| crystal | symmetry | case | theory | result |
|---|---|---|---|---|
| Ag6PtF12 | R-3 | - | DFT (r2SCAN) | computed band-gap energy 0.00 eV |
| NaHfO(AsO4) | Pna21 | - | DFT (r2SCAN) | magnetization M 0.00 Bohr magnetons per atom |
| Ba5PtAuAl18 | Cm | - | DFT (r2SCAN) | modulus of rigidity (G) 38 GPa; E-modulus 94 GPa |
| Cu2Nb2Se3S | P2_12_12_1 | - | r²SCAN+rVV10 | volumetric mass density 6.72 g/cm3; E_hull (compound itself excluded from the hull) 40 meV/atom; cohesive energy 4.90 eV/atom |
| LaCuSi | P6_3/mmc | (0001) facet | DFT (r2SCAN) | E_vac − EF 1.75 eV |
| K3WO5 | Cmc2_1 | - | r²SCAN+U | volumetric mass density 3.47 g/cm3; E_hull (compound itself excluded from the hull) 101 meV/atom |
| CoNi3As8 | R-3 | - | DFT (r2SCAN) | modulus of rigidity (G) 64 GPa; E-modulus 165 GPa |
| Ti3Pt2CuInSn2 | Imm2 | - | DFT (r2SCAN) | bulk elastic modulus 133 GPa |
| Cs2ZrSnTe4 | P2/m | (010) facet | r²SCAN+rVV10 | γ_surf 0.32 J m-2 |
| LiNi7Mo8O32 | P2 | - | DFT (r2SCAN) | formation energy from the elements -1.85 eV/atom |
| SrLa2O4 | I-42d | - | DFT (r2SCAN) | formation energy from the elements -3.42 eV/atom |
| BaZnIn6 | P4/mmm | - | DFT (r2SCAN) | volumetric mass density 6.69 g/cm3; E_hull (compound itself excluded from the hull) 7 meV/atom; cohesive energy 2.56 eV/atom; density of states at the Fermi energy 0.28 per eV per atom |
| Mg5PtV12O36 | P-1 | - | DFT (r2SCAN) | modulus of rigidity (G) 40 GPa; E-modulus 98 GPa |
| NaAlThO4 | Pnma | - | hybrid DFT (HSE06) | computed direct gap Eg^dir 5.44 eV; computed Eg (with SOC) 5.17 eV; volumetric mass density 5.66 g/cm3; E_hull (compound itself excluded from the hull) 113 meV/atom |
| SmPt3Ge | P4/nmm | (100) facet | DFT (r2SCAN) | γ_surf 1.33 J m-2 |
| Hf3GeO8 | P-43m | - | DFT (r2SCAN) | formation energy from the elements -3.30 eV/atom |